DFT results

Compound & Symmetry & System & Theory & Elastic stiffness coefficient c$_{33}$ [GPa] & Elastic stiffness coefficient c$_{44}$ [GPa] \\
\hline
ZrSSe & P3m1 & on the lattice of SnSSe & PBE+D3(BJ) & 38.01 & 8.36 \\
Ga1 Ni2 P1 Ti2 & R3m, No. 160 & - & DFT (r2SCAN) & 299.4 & 85.43 \\